Calculated properties

HBr on the pristine SrO-terminated (001) surface of tetragonal SrTiO3, coverage 0.83 per nm², intact by r2SCAN+rVV10 (remark: the real surface's reconstruction is left out; at best metastable, as a reacted form is lower in r2SCAN+rVV10) -> net charge of the adsorbed species by Bader partitioning -0.07 e, vacuum energy level shift on adsorption -0.02 eV
reaction Ru(Me-amd)2(CO)2* → Ru(Me-amd)(CO)2* + Me-amd* on Ru(0001) precovered with 1.9 Me-amd per nm², 1.59 nm² cell, Me-amd: N,N'-dimethylacetamidinate by RPBE//rev-vdW-DF2 (remark: the reactant is unbound in this method, so this means little) -> activation barrier relative to the adsorbed reactant 0.55 eV
amorphous In-Ga-Zn oxide (In:Ga:Zn = 5:1:6), In atom (with a share of the trapped electrons; neighbours O at 2.13, 2.27, 2.27, 2.28 and 2.37 Å; nearest metal Zn at 2.94 Å; 2.2 Å from the defect) at an O vacancy (charge 0; the missing O was bonded to 3 In; nearest metals In at 1.5 Å, In at 2.2 Å, In at 2.6 Å, In at 3.5 Å and Zn at 3.5 Å) by r²SCAN (remark: not checked against measurements; a learned potential made the glass; includes a lasting rearrangement of the glass; with the core hole its sign may differ) -> initial-state indium 1s core-electron binding energy minus its mean value in the film without defects 0.49 eV, initial-state chemical shift of the In 1s XPS binding energy from the same atom's defect-free value 0.46 eV
fluorinated (111) facet of bixbyite In2O3 carrying 3.4 F per square nanometre, reaction In(dmae)2* + F* → In vacancy + InF(dmae)2(g) (dmae = 2-dimethylaminoethoxide) at a top In atom (originally bonded to 3 O and 3 F), 1.78 nm² cell by HSE06-D3(BJ)//r2SCAN+rVV10 (remark: not checked against measurements; a state may be metastable; crowded by its periodic images) -> etch product desorption energy 5.93 eV
β-phase Si3N4(0001) at coverages of 6.0 NH2 nm⁻² and 6.0 NH nm⁻², reaction N-H* + BF3 → N-BF2* + HF (first ligand exchange), 1.50 nm² cell by RPBE//r2SCAN+rVV10 (remark: not checked against measurements) -> pre-reaction adsorption energy (negative = energetically favorable) -0.79 eV, ΔE_rxn (separated reactants → separated products) 0.19 eV, ΔE_rxn from separated reactants to products still adsorbed on the surface 0.24 eV, E_des of the gas-phase product -0.05 eV
Mo(110) with no preadsorbed species, band of the symmetric C-H stretch of CH3 bonded to three Mo (one mode per cell) at the reacting site before the step Me* → CH2* + H* (earlier: Me is adsorbed alone), 1.1 nm² cell by PBEsol (remark: not checked against measurements) -> absolute IR intensity A per cell (E-field perpendicular to the surface) 0.4 km/mol
V2N (space group P-31m), interstitial B, another low site, B next to 6 V and 2 N, 1.96 Å from the nearest ideal V site by r²SCAN -> smallest ħω of the three localized B modes in a rigid host lattice 85 meV, second-lowest of the three local vibrational mode energies of B (host atoms fixed) 85 meV, highest of the three localised-mode energies of boron (frozen host) 94 meV
amorphous In-Ga-Zn oxide (In:Ga:Zn = 2:3:1), O atom (bonded to 1 Ga and 1 Zn; to 2 Ga and 1 Zn without the defect; 1.50 Å from the defect) at interstitial H (charge -1; as a hydroxyl; nearest metals In at 2.3 Å, Ga at 2.5 Å, Ga at 2.6 Å, Ga at 2.7 Å and Zn at 3.0 Å) by HSE06 on r2SCAN geometries (remark: such values missed their lab check; a learned potential made the glass; metals trap two of the electrons, and in HSE06 such forms are almost never as stable as charge +1; includes a lasting rearrangement of the glass; the sign means little, as η is near 1) -> oxygen-17 quadrupolar coupling C_Q 3.33 MHz
O-vacancy defect near the Hf0.5Zr0.5O2(100) (orthorhombic)/SiO2 (amorphous) interface, 1.8 Å into the orthorhombic Hf0.5Zr0.5O2 from interface 1 by HISS (remark: one site in one model; the same calculation in HSE06 missed its lab check) -> thermodynamic transition level (0/-2) with respect to the valence band maximum of orthorhombic Hf0.5Zr0.5O2 5.91 eV
amorphous oxide of In and Ga in the atomic ratio 2:1, O atom (neighbours In at 2.06 Å (which has 6 O), In at 2.11 Å (5 O), In at 2.13 Å (7 O)), defect-free, quenched sample 3, 1 eV broadening, energy scale calibrated to ZnO's measured peak by r2SCAN with half a core hole (remark: such values missed their lab check; a learned potential made the glass) -> O K-edge absorption onset at a cross section of 0.25 Mb 530.96 eV, spectral centroid Ec of the oxygen K-edge absorption in the range 528 to 548 eV 538.59 eV, X-ray absorption peak energy Ep (O K edge, 1st of 2 peaks) 533.0 eV, energy of the 2nd of 2 maxima in the oxygen K-edge X-ray absorption spectrum 539.1 eV
inward transport of atomic fluorine at the silicon-terminated (112) facet of WSi2 in its tetragonal form, the most weakly bound atom of an adsorbed layer of 4.8 F atoms/nm² (4 per cell), with the others left on the surface, from its most stable site up to 2.15 Å deep to that 2.15 to 4.3 Å deep by rev-vdW-DF2 (remark: not checked against measurements; a host atom moved far off its site) -> ZPE-uncorrected overall barrier 2.93 eV, shift in activation energy due to zero-point vibrations -0.01 eV, attempt frequency at 300 °C 5.8e+12 s⁻¹
CoCl2/CoSi(100) adsorption system (Co/Si-terminated, 20.5 Co/nm² preadsorbed), 1.17 nm² cell by optB88-vdW//rev-vdW-DF2 (remark: the same calculation in rev-vdW-DF2 missed its lab check on clean surfaces; it may split as it lands) -> energy of adsorption (negative = exothermic) -4.28 eV, change in adsorption energy relative to the clean surface (positive = weaker binding) -0.43 eV
monoclinic zirconia, vanadium incorporated on the zirconium sublattice, charge -2, spin 3/2, about C1 symmetry, nucleus: Zr with 7 O at 2.03 to 2.28 Å, 3.14 Å from the atom with the most spin by HSE06 (remark: hardly checked against measurements for such a metal; the isotropic part is numerically unsure by about 3 MHz; the isotropic part lacks core polarization) -> ⁹¹Zr isotropic hyperfine coupling constant -1.70 MHz
cubic Ga7AlAs8 (space group No. 216), palladium interstitial, an ordered alloy by r²SCAN -> nearest-neighbor Pd-Ga distance (charge state 0) 2.44 angstrom
(110) slab in vacuum with 4 cation layers cleaved from bulk α-PbO2-type GeO2 (space group Pbcn), indexed on a 4.3 × 5.3 × 4.8 Å cell, with 2 HF taken up on each face per 33 Å² cell by one-shot HSE06 on r2SCAN+rVV10 orbitals and geometries (remark: not checked against measurements) -> surface energy σ (mean of both faces, relative to the crystal and free HF at 0 K) -0.6 J m⁻², energy above the bulk rutile polymorph (P42/mnm) plus free HF at 0 K -39.7 meV per cation, E_rel of the parent bulk (ref. bulk rutile, P42/mnm) 115 meV per cation, reaction energy per HF taken up by the bare film (negative if exothermic) -1.938 eV
CH2CN on the mixed aluminum/ruthenium-terminated RuAl (110) surface by rev-vdW-DF2 -> smallest bond length between C of the adsorbate and Ru of the surface 2.09 angstrom, smallest bond length between N of the adsorbate and Al of the surface 1.87 angstrom, smallest bond length between N of the adsorbate and Ru of the surface 2.10 angstrom, adsorbate C–H bond length 1.09 angstrom, C–C bond length in the adsorbate 1.42 angstrom, adsorbate C–N bond length 1.32 angstrom
trigonal Ni2Al3 (space group No. 164), D513 structure, in shear on (11-20) along [0001], other stresses relaxed by r²SCAN (remark: the indices depend on the axes' setting, which may be turned 180° about c from the usual one) -> separation of the neighboring aluminum atoms pulled apart most when sheared to 0% strain 2.723 angstrom, separation of the neighboring aluminum atoms pulled apart most when sheared to 1.4% strain 2.741 angstrom, separation of the neighboring aluminum atoms pulled apart most when sheared to 3.5% strain 2.769 angstrom, separation of the neighboring aluminum atoms pulled apart most when sheared to 7% strain 2.820 angstrom, separation of the neighboring aluminum atoms pulled apart most when sheared to 10.5% strain 2.876 angstrom, separation of the neighboring aluminum atoms pulled apart most when sheared to 14% strain 2.939 angstrom
Ta2C (space group P-3m1), Mg migration by the vacancy mechanism, on Ta's site, paired with a vacancy of Ta by PBEsol on r2SCAN geometries (remark: not checked against measurements; activation energies built on it missed their lab check) -> barrier to migration parallel to the (001) plane 3.77 eV, upper limit on the migration energy for diffusion in all three dimensions 6.31 eV, highest saddle-point energy for solute jumps, relative to the most stable solute–vacancy pair 2.70 eV
cubic aluminum nitride(100) surface (space group No. 216), 19.7 Å slab, relaxed in the 1×1 cell, cut between atomic planes 1.09 Å apart, with N outermost on one side and Al on the other, on the side cut with N outermost, for the Al atom 0.93 Å below the outermost atom by r²SCAN (remark: may depend on the slab's thickness) -> vertical shift from the bulk lattice site (positive towards the vacuum) 0.02 angstrom, in-plane shift Δr∥ from the bulk lattice site 0.00 angstrom, Bader charge 2.40 e, closest Al-N contact 1.814 angstrom, local magnetic moment 0.01 μ_B
gaseous SiCpH2, name: (cyclopentadienyl)dihydridosilicon by binary-encounter-Bethe (BEB) theory on G0W0 levels//ωB97X-D3(BJ) (remark: not checked against measurements) -> 8 eV total electron ionisation (EI) cross-section 0.0188 Å², 10 eV total electron ionisation (EI) cross-section 0.560 Å², 12 eV total electron ionisation (EI) cross-section 1.47 Å², 15 eV total electron ionisation (EI) cross-section 3.53 Å², 20 eV total electron ionisation (EI) cross-section 7.25 Å², 30 eV total electron ionisation (EI) cross-section 12.5 Å²
amorphous In-Zn oxide (In:Zn = 1:5), Zn atom (bonded to 4 O; 3.78 Å from the defect) at an O vacancy (charge +2; the missing O was bonded to 1 In and 3 Zn; nearest metals Zn at 2.0 Å, Zn at 2.2 Å, Zn at 2.5 Å, In at 2.6 Å and In at 3.3 Å) by HSE06 on r2SCAN geometries (remark: such values missed their lab check; a learned potential made the glass; the sign means little, as η is near 1) -> C_Q(⁶⁷Zn) -20.3 MHz
isolated slab with 8 metal-atom layers built from bulk P42/nmc HfO2 in the (110) orientation, indexed on a 3.6 × 3.6 × 5.2 Å cell, with 2 H2O taken up on each face per 26 Å² cell by HSE06 on r2SCAN+rVV10 geometries (remark: the same calculation in r2SCAN+rVV10 missed its lab check; the bare film is only metastable; it may have no barrier to the lower form; only metastable) -> reaction energy per H2O taken up by the bare film (negative if exothermic) -1.489 eV
bare (110)-oriented tantalum surface, ordered monolayer of the carboxylic acid C8H8O2 (R-COOH → RCOO* + ½ H2, R = benzyl), 3.72 molecules per nm², 2 per cell by rev-vdW-DF2 (remark: not checked against measurements) -> work function Φ of the uncoated substrate 4.99 eV
bare (111)-oriented iridium surface, N atom (bonded to 2 C and Zr, and to Ir of the surface; one of 2 alike) of intact adsorbed Zr(NEtMe)4, coverage 0.63 per nm² by RPBE ΔSCF on r2SCAN+rVV10 geometries (remark: not checked against measurements) -> core-level N 1s binding-energy shift (relative to N bonded to 2 C and Zr in gaseous Zr(NEtMe)4, after adding the adsorbate-free surface's work function) 0.63 eV